compound & symmetry & case & theory & result \\
\hline
alpha-aluminium oxide & - & Hf–Ca complex (Hf$_{\mathrm{Al}}$–Ca$_{\mathrm{Al}}$), charge -1, spin 1/2, about C3 symmetry, nucleus: O with 4 Al at 1.86 to 1.98 Å, 3.41 Å from the atom with the most spin, mean of 3 alike & DD-PBE0 on HSE06 geometries & ¹⁷O A$_{iso}$ -7.77 MHz; ¹⁷O dipolar hyperfine coupling T (A∥ = a$_{iso}$ + 2T) -0.92 MHz; ¹⁷O NQCC 2.26 MHz; integrated spin magnetization in the atom's Voronoi volume 0.016 electrons \\
monoclinic hafnium dioxide & - & Li–Ti complex (Li$_{\mathrm{i}}$–Ti$_{\mathrm{Hf}}$), charge -1, spin 1, about C1 symmetry, nucleus: O with 3 Hf at 2.09 to 2.18 Å and 1 Ti at 2.19 Å, 2.19 Å from the atom with the most spin & PBEsol on HSE06 geometries & ¹⁷O A$_{iso}$ 2.63 MHz; ¹⁷O dipolar hyperfine coupling T (A∥ = a$_{iso}$ + 2T) 0.87 MHz; integrated spin magnetization in the atom's Voronoi volume 0.039 electrons \\
monoclinic zirconium oxide & P2$_{1}$/c & F–Ti complex (F$_{\mathrm{i}}$–Ti$_{\mathrm{Zr}}$), charge -2, spin 1/2, about C1 symmetry, nucleus: O with 2 Zr at 2.04 to 2.07 Å, 1 Ti at 2.13 Å and 1 F at 2.30 Å, 2.13 Å from the atom with the most spin & PBEsol on HSE06 geometries & ¹⁷O A$_{iso}$ 1.59 MHz; ¹⁷O dipolar hyperfine coupling T (A∥ = a$_{iso}$ + 2T) -2.05 MHz; ¹⁷O NQCC 2.41 MHz; integrated spin magnetization in the atom's Voronoi volume 0.017 electrons \\